Formula, Space group, System, Method, Remark, Result, experiment
MgHg2Se3, Cmc21, -, DFT-PBEsol, doubtful: the gap is so narrow that the bands may be inverted, directionally averaged hole effective mass (harmonic mean) 0.091 m₀, -
cesium indium scandium sulfide Cs2InScS4, P-3m1, -, r2SCAN-L, doubtful, directionally averaged hole effective mass (harmonic mean) 0.766 m₀, -
HgCu intermetallic, P-6m2, -, DFT-r2SCAN, -, DOS near E_F (about ±0.2 eV) 0.303 states/eV per atom, -
GaAl2B2P5, Imm2, -, DFT-PBEsol, -, Voigt–Reuss–Hill shear modulus 66.07 GPa; isotropic Young's modulus in the Voigt–Reuss–Hill (VRH) scheme 165.0 GPa; Poisson's ratio from the Hill-averaged bulk and shear moduli 0.249; empirically estimated Vickers hardness 9.977 GPa; polycrystalline longitudinal elastic wave velocity v_l 8.085 km/s, -
calcium scandium selenide Ca2ScSe3, Immm, -, rVV10, -, mean atomic volume 24 Å^3/atom, -
TaTiSi2, Pmn21, -, PET-MAD-S 1.6 (machine-learned potential), without LO-TO splitting, highest phonon wavenumber at q = 0 (without LO–TO splitting) 466 cm-1, -
Sr2Mg2Au2Si3Ge, C2, -, DFT-r2SCAN, -, enthalpy of formation -0.5 eV atom⁻¹, -
CdInAsS, R3m, -, DFT-r2SCAN, -, mean atomic volume 27 Å^3/atom, -
L12 Mn3Pt, Pm-3m, -, DFT-PBEsol, -, DOS near E_F (about ±0.2 eV) 1.199 states/eV per atom; ⟨v_F⟩ 3.497 10⁵ m/s; spin polarisation near the Fermi level 15.72 %; largest on-site spin moment 0.570 μ_B, "ordered moment 3 μB (cubic, for Mn, 77 K)"
Na2CdGeSe4, I-4, -, r2SCAN+D3(BJ)-ATM, -, mean high-frequency relative permittivity 4.862; long-wavelength refractive index n_∞ averaged over polarisation directions 2.205; birefringence Δn (n_e − n_o) 0.029, -
MgMnCo2, P4/mmm, -1.5% biaxial strain in the (001) plane, DFT-HSE06, doubtful: it relaxed to a cell whose proportions differ from the given one's by over 8%, net magnetization 1.9 μB/atom, -
Cd4Zn4S5Se3, P3m1, -, DFT-PBEsol, -, Debye temperature from elastic constants 243.4 K, -
MgZr3Cu2NiAl2, Amm2, -, DFT-HSE06, -, enthalpy of formation -0.4 eV atom⁻¹, -
V4TiC4, I4/m, -, GFN1-xTB (tight binding), -, mean atomic volume 10 Å^3/atom, -
Na2InPS4, I-42m, -, r2SCAN+SOC, -, directionally averaged hole effective mass (harmonic mean) 1.185 m₀, -
Cu4Zn2Al intermetallic, I4/mmm, -, DFT-r2SCAN, -, D_calc 7.193 g/cc; mean nearest-neighbour distance 2.553 Å; unit-cell parameter a 5.157 Å; unit cell dimension c 7.150 Å; average distance from the Cu site to its 6 nearest neighbors 2.553 Å, -
TaTiW6 intermetallic, P4/mmm, -, LAK, -, enthalpy of formation 0.0 eV atom⁻¹, -
sodium calcium indium fluoride NaCaInF6, P3, -, DFT-r2SCAN, -, enthalpy of formation -3.3 eV atom⁻¹, -
lithium oxide Li2O, Fm-3m, +0.5% uniaxial strain along [001], DFT-HSE06, -, computed smallest valence-to-conduction band gap at the same k-point 7.018 eV, -
InAl3P3As, P3m1, -, DFT-r2SCAN, -, lowest ω_opt(Γ) (< 0 if imaginary) 58.57 cm-1, -
silver aluminum selenide AgAlSe2, P42/m, -, DFT-r2SCAN, without LO-TO splitting, highest phonon wavenumber at q = 0 (without LO–TO splitting) 436 cm-1, -
ScGa2AlN4, P2/m, -, DFT-r2SCAN, -, computed smallest valence-to-conduction band gap at the same k-point 2.619 eV, -
scandium platinum gallium silicide Sc3PtGa3Si2, P-62m, -, DFT-PBEsol, -, lowest ω_opt(Γ) (< 0 if imaginary) 108.9 cm-1; phonon contribution to the basal-plane electrical resistivity at 300 K 46.12 μΩ·cm; 300 K lattice-scattering resistivity along c 70.05 μΩ·cm; electron-phonon coupling strength λ 0.604; electron mean free path at 300 K 4.754 nm, -
MnRuNiAl, F-43m, +2.25% uniaxial strain along [001], DFT-HSE06, -, DOS near E_F (about ±0.2 eV) 0.353 states/eV per atom; spin polarisation near the Fermi level 25.98 %; largest on-site spin moment 3.998 μ_B; strain energy 3.751 meV/atom; stress along the uniaxial loading direction (positive for tension) 3.999 GPa, -